First-principles data

compound  space group  case  functional  remark  result
otherwise H-terminated Si(111)  -  band of the symmetric Ge-H stretch of GeH3 bonded to Si (one mode per cell) at the reacting site after the step GeH4(g) → GeH3* + H* (at two neighbouring top atoms (bare Si and bare Si)), 1.2 nm² cell  PBEsol  not checked against measurements; the product may have lower forms  IR intensity per cell with the field normal to the surface 26 km/mol
C  Fd-3m  Al on C's site  HSE06  the host's gap may be too narrow; not checked against measurements  transition level ε(+/0) measured from the VBM 0.17 eV; transition level ε(+/0) measured down from the CBM 5.13 eV; transition level ε(0/-) measured from the VBM 0.93 eV; transition level ε(0/-) measured down from the CBM 4.37 eV
gaseous FeCp  -  name: (cyclopentadienyl)iron  ωB97X-D3(BJ)  a ground state's spin is unsure  center-to-ligand d_min(Fe–C) 2.269 angstrom; maximum Fe–C distance (central atom to ligand) 2.337 angstrom
zinc-blende cadmium(II) telluride  -  Zn substitutional on Cd, neutral  PBEsol (partly with r2SCAN force constants) + T-matrix and Boltzmann transport  the same calculation in r2SCAN missed its lab check; a lower structure may have been missed; this charge state may not be the stable one  critical defect density nc for a 10% loss of lattice thermal conductivity (LTC) at room temperature 1.2e+20 cm⁻³
WSi2  I4/mmm  cleavage on the (112) plane, C11b structure, cut between atomic planes 0.67 Å apart, with Si outermost on both sides  RPBE on rescaled r2SCAN geometries  not checked against measurements  work of cleavage into two relaxed (1×1) surfaces 4.44 J/m2; rigid decohesion energy (sum over both surfaces, no relaxation) 5.18 J/m2; maximum traction under rigid separation (estimated at the r2SCAN peak-traction opening) 41.3 GPa
adsorbate-free Mo (110) facet  -  C atom (bonded to 2 H and 2 C) of intact adsorbed (2,4-dimethylpentadienyl)(ethylcyclopentadienyl)ruthenium, coverage 0.89 per nm²  r2SCAN ΔSCF on r2SCAN+rVV10 geometries  not checked against measurements; partly dissociated, with a bond stretched by over 18%  initial-state part of the C 1s shift (relative to C bonded to 2 H and 2 C in gaseous Ru(EtCp)(dmpd), after adding the adsorbate-free surface's work function) 1.39 eV
hydroxylated (101) face of α-cristobalite SiO2 with 4.9 OH nm⁻² present as single silanols  -  band of the O-H stretch of hydrogen-bonded OH bonded to Hf and Si (one mode per cell) at the reacting site after the step O-H* + HfCl4 → O-HfCl3* + HCl, 1.6 nm² cell  r2SCAN+rVV10  such values missed their lab check in r2SCAN+rVV10; the product may have lower forms  harmonic frequency ω 3537 cm⁻¹; ω_harm (D in place of H) 2576 cm⁻¹
monoclinic hafnium(IV) oxide  -  H–Zr defect pair (H_i–Zr_Hf), charge +1, C1 symmetry  PBEsol at r2SCAN's lattice  -  d(H–O) at the defect 0.999 angstrom; H···O distance from the defect H atom to the nearest acceptor it points toward 1.86 angstrom
OH⁻ pathway for Si–O cleavage of the SiO_xN_y model cluster Si(OSiH3)2(NH2)-OSiH3 in water  -  3 further explicit waters, etchant at 1 mol/L, associative path  PBE0-D3(BJ)/SMD//B3LYP-D4  this method missed its lab check; the change with temperature is unreliable  log₁₀(k_TST/s⁻¹) per bond (80 °C, [etchant] = 1 M) 3.4
hydrolytic Si–N scission mediated by aqueous NH3 in a Si(NH2)3-N(SiH3)2 cluster representing silicon nitride  -  3 further explicit waters, etchant at 1 mol/L, associative path  ωB97M-V/C-PCM//B3LYP-D4  this method missed its lab check  free energy of the H-transfer transition state TS4 relative to the isolated reactants at 25 °C 76.8 kJ/mol; free energy ΔG of the fourth reaction intermediate referenced to infinitely separated reactants (adduct, 25 °C) 62.6 kJ/mol; Gibbs energy at 25 °C of the fifth transition state, in which the silicon–nitrogen bond breaks, measured from the separate reactants 62.8 kJ/mol; ΔG of the product complex vs. separated reactants (25 °C) -20.1 kJ/mol
V_O + H near the interface of a-HfO2 on a-InGaZn4O7  -  0.9 Å into the amorphous InGaZn4O7 from interface 2  HISS  one site in one model; the passivant doesn't stay bonded at the defect; includes a wider rearrangement of the stack; not checked against measurements  binding energy of H relative to a free H atom (positive if bound), charge state +1 before and after binding 3.92 eV; detachment energy of hydrogen as a free atom when the Fermi level lies at the conduction band edge of amorphous InGaZn4O7 2.73 eV
dissociative electron attachment to gas-phase SOI2 yielding SI2⁻ + O  -  -  CCSD(T)//ωB97X-D3(BJ)  not checked against measurements  minimum energy thermochemically required for the reaction at 0 K 1.62 eV
pristine α-Al2O3(0001)  -  ordered monolayer of the carboxylic acid C12H24O2 (R-COOH → RCOO* + H*, R = undecyl, H* on a surface anion)  optB88-vdW on rev-vdW-DF2 geometries  this kind of calculation missed its lab check  molecular areal density of lowest energy per molecule (candidates 2.56, 3.41 and 5.11) 3.41 molecules/nm²
substitutional S on the Sc site at the Al3Sc(111)/Ru(0001) coincidence interface  -  one solute atom per 0.87 nm², matched at 3:13 surface cells, rotated by 16.1°, Ru strained by 2.7% and 2.7%  r2SCAN  this method missed its lab check; an idealized interface, with no sites tried inside the Ru; the conductor would break within itself first  ΔW_sep per solute atom (Rice-Wang), solute on the Al3Sc fracture surface, negative for embrittlement -0.81 eV; ΔW_sep/A, solute on the Al3Sc fracture surface -0.15 J/m2
bare (0001) face of cobalt  -  reaction [C6H17N2Si]* + Ru(EtCp)2 → EtCp* + [C6H17N2Si]Ru(EtCp)* (Ru(EtCp)2 = bis(ethylcyclopentadienyl)ruthenium) at a full inhibitor layer of bis(dimethylamino)dimethylsilane (bound by SiMe2(NMe2)2 → SiC6H17N2* + ½ H2; 0.7 per nm²), 1.47 nm² cell  r2SCAN+rVV10  not checked against measurements; from a constrained structure, not a true saddle  TS energy relative to separated reactants 1.37 eV; activation energy from the adsorbed state 1.93 eV
amorphous InGaZnO_x (In/Ga/Zn molar ratio 10/1/1)  -  In atom (neighbours O at 2.02, 2.03 and 2.06 Å; H at 1.79 Å; nearest metal Ga at 3.37 Å; 1.79 Å from the defect) at an O vacancy holding one H (charge +1; as H on metal; the missing O was bonded to 3 In; nearest metals In at 1.8 Å, In at 2.2 Å, In at 2.3 Å, In at 3.2 Å and In at 3.6 Å)  HSE06 on r2SCAN geometries  such values missed their lab check, which had only other elements; a learned potential made the glass  ¹¹⁵In nuclear quadrupole coupling constant (C_Q) 68 MHz; quadrupolar asymmetry 0.45